Within PBEsol, MgHg3Se4 [Pm-3m] (remark: doubtful: the cell and its end members may not have kept one structure) is found to have an energy of mixing ΔE_mix (reference states: MgSe and HgSe, both in space group Fm-3m) of 22.00 meV per atom.

Within MS2, Mg3HgSe4 [Pm-3m, No. 221] (remark: doubtful: it includes the strain energy of another functional's geometry) is found to have an energy of mixing ΔE_mix (reference states: MgSe and HgSe, both in space group Fm-3m) of 21.52 meV per atom.